At the r2SCAN+U+rVV10 shifted to the HSE06 gap level, the cesium cobalt chloride Cs$_3$CoCl$_7$ [P2$_1$/c, monoclinic] shows a 589 nm index of refraction with vibration direction approximately normal to (100) of 1.94, a principal index of refraction at λ = 589 nm with vibration direction 5° from c of 2.48 and a refractive index n$_b$ at 589 nm of 3.37.

At the r2SCAN+rVV10 shifted to the HSE06 gap level, Tl3BiCl6 [P42/m] shows a refractive index for 589 nm light polarised normal to the c axis of 2.27 and an index of refraction for c-polarized light (589 nm) of 2.23.

According to r2SCAN shifted to the HSE06 gap, the actinium iron nitride AcFeN$_2$ [P3$_1$21, trigonal] has a refractive index for 589 nm light polarised normal to the c axis of 3.40 and an index of refraction for c-polarized light (589 nm) of 3.65.

At the r2SCAN+U shifted to the HSE06 gap level, FeP$_3$O$_9$ [P$\bar{1}$, triclinic] shows a n(589 nm) at 30° from the b axis of 1.67, an index of refraction at 34° to the a-axis for a wavelength of 589 nm of 1.71 and a principal index of refraction at λ = 589 nm with vibration direction 48° from c of 1.80.

At the r2SCAN shifted to the HSE06 gap + spin-orbit coupling level, Bi$_3$AlSb$_2$O$_{11}$ [Pc, monoclinic] shows a principal index of refraction at λ = 589 nm with vibration direction 27° from c of 2.30, a refractive index n$_b$ at 589 nm of 2.31 and an index of refraction at 18° to the a-axis for a wavelength of 589 nm of 2.31.

According to r2SCAN shifted to the HSE06 gap, K2YbMoO4(PO4) [Ibca] has a n$_a$(589 nm) of 1.64, a refractive index n$_b$ at 589 nm of 1.68 and an index of refraction for c-polarized light (589 nm) of 1.65.

According to r2SCAN+rVV10 shifted to the HSE06 gap, C$_3$H$_2$N$_6$O$_2$ [P2$_1$2$_1$2$_1$, orthorhombic] has a n$_a$(589 nm) of 1.84, a refractive index n$_b$ at 589 nm of 1.58 and an index of refraction for c-polarized light (589 nm) of 1.83.

At the r2SCAN+rVV10 shifted to the HSE06 gap level, C5H11GdO8 [P21/m] shows an index of refraction for c-polarized light (589 nm) of 1.53, a refractive index at 589 nm normal to the bc plane of 1.54 and a refractive index n$_b$ at 589 nm of 1.69.

At the r2SCAN shifted to the HSE06 gap level, the thallium chromium oxide TlCrO$_4$ [Pnma, orthorhombic] shows a n$_a$(589 nm) of 2.41, a refractive index n$_b$ at 589 nm of 2.34 and an index of refraction for c-polarized light (589 nm) of 2.36.

According to r2SCAN shifted to the HSE06 gap, the indium oxide In$_2$O$_3$ [R$\bar{3}$, rhombohedral] has a refractive index for 589 nm light polarised normal to the c axis of 2.07 and an index of refraction for c-polarized light (589 nm) of 2.00. Measurements on In2O3 (Ia-3) find a refractive index of 1.95 (at 1250 nm) and a refractive index of 2.043 (single crystal, at 800 nm).

According to r2SCAN+rVV10 shifted to the HSE06 gap, the rubidium cadmium zinc sulfide Rb$_2$CdZn$_2$S$_4$ [C2/m, monoclinic] has a refractive index (589 nm, nearly ⊥ ab plane) of 2.20, an index of refraction at 4° to the a-axis for a wavelength of 589 nm of 2.27 and a refractive index n$_b$ at 589 nm of 2.28.

At the r2SCAN shifted to the HSE06 gap level, Na$_3$MoO$_3$F$_3$ [R3, rhombohedral] shows a refractive index for 589 nm light polarised normal to the c axis of 1.78 and an index of refraction for c-polarized light (589 nm) of 1.58.